Computed values

Q: What does DFT (PBEsol) give for ordered Mg₀.₅Zn₀.₅O (#156) (uniaxial strain ε = +3% along [112̄0])?
A: The strain energy is 3.634 meV/atom and the uniaxial stress (tension positive) is 3.307 GPa.